First-principles data

[DFT (r2SCAN)] amorphous In-Ga-Zn-O (In:Ga:Zn = 3:1:1), O atom (of a hydroxyl; neighbours In at 2.18 Å (which has 6 O), In at 2.30 Å (6 O), In at 2.42 Å (5 O); H at 0.972 Å; 0.97 Å from the defect) at interstitial H (charge -1; as a hydroxyl; nearest metals In at 2.7 Å, In at 2.8 Å, In at 2.9 Å, In at 3.0 Å and Zn at 3.1 Å) (remark: not checked against measurements; a learned potential made the glass; metals trap two of the electrons, and in HSE06 such forms are almost never as stable as charge +1; includes a lasting rearrangement of the glass; without the cell's charged background, about 0.2 eV higher per unit of positive charge; with the core hole its sign may differ): O 1s binding energy shift in the initial-state approximation, relative to the O mean in the pristine film = 0.21 eV, initial-state oxygen 1s core-electron binding energy minus that of the same atom without the defect = 0.51 eV